Computed values

1. ZrTi5NbBi (Amm2): r²SCAN mean bond length at the Zr site for 10-fold coordination 2.980 Å
2. Hf3Zr3In8 (Amm2): r²SCAN mean bond length at the Zr site for 10-fold coordination 3.114 Å